With transition-state theory on r2SCAN+rVV10 (no better than guessing on published processes), we obtain for the initial uptake of dichlorobis(cyclopentadienyl)hafnium after the inhibitor aniline (100 Pa; a full layer wherever it stays) on W(110) (clean) vs. a-SiO2 (4.1 OH nm⁻²) (precursor at 10 Pa) (remark: this method missed its lab check on sticking probabilities; first steps on ideal surfaces, not a film's selectivity; one patch of a glass that a learned potential made; the reference surface relaxed to a lower form; the slab has a lower form; this approach missed its lab check on selectivity; uptake on SiO2 may be too low; uptake on W(110) may be too high) a log10[uptake rate on W(110) / uptake rate on SiO2] at 250 °C of 2.7 and a log10[uptake rate on W(110) / uptake rate on SiO2] at 350 °C of 2.7.